DFT results

The point defect Ca$_{\mathrm{Mg}}$ (site 2 of 3) in magnesium zinc oxide Mg$_5$Zn$_3$O$_8$ (P2/m) (1 out of 10) was studied in DFT (r2SCAN) (remark: doubtful), where its substitution energy E$_{sub}$ equals 0.30 eV.
The point defect Sn$_{\mathrm{Si}}$ in vanadium manganese silicide V$_3$Mn$_4$Si (R$\bar{3}$m) (1 out of 4) was studied in SevenNet-l3i5 (machine-learned potential), where its substitution energy E$_{sub}$ equals 2.12 eV.
The point defect Zr$_{\mathrm{La}}$ in lanthanum ruthenium palladium silicide LaRuPdSi$_2$ (I$\bar{4}$m2) (1 out of 9) was studied in PET-MAD-S 1.6 (machine-learned potential), where its substitution energy E$_{sub}$ equals 1.02 eV.
Within SCAN, the point defect P$_{\mathrm{N}}$ (2-fold site) in AgC$_2$N$_2$H$_4$S (P$\bar{1}$) (1 out of 12) (remark: doubtful: it includes the strain energy of another functional's geometry) is found to have a substitution energy E$_{sub}$ of 1.49 eV.
Within DFT-LDA, Sr substituting for Nb in Nb2C (P-3m1) (1 in 18) (remark: doubtful: it includes the strain energy of another functional's geometry) is found to have a substitution energy E$_{sub}$ of 4.10 eV.
Within DFT (r2SCAN), the point defect Ag$_{\mathrm{Pd}}$ (site 2 of 4) in intermetallic Pd$_9$Au$_2$Zn (P4/mmm) (1 out of 36) is found to have a substitution energy E$_{sub}$ of -0.12 eV.
Within DFT (r2SCAN), the point defect Y$_{\mathrm{Nb}}$ in rhombohedral potassium niobium oxide (R3m) (1 out of 7) is found to have a substitution energy E$_{sub}$ of 3.20 eV.
The point defect Se$_{\mathrm{P}}$ in barium iridium phosphide BaIrP (P2$_1$3) (1 out of 8) was studied in DFT (r2SCAN), where its substitution energy E$_{sub}$ equals 0.28 eV.